DFT results

When Ca4TiSiO8 (space group Cmmm) is calculated with DFT-PBEsol (remark: doubtful: the cell and its end members may not have kept one structure), the ΔH_mix relative to Ca2SiO4 (I4/mmm) and Ca2TiO4 (I4/mmm) is -21.71 meV per atom.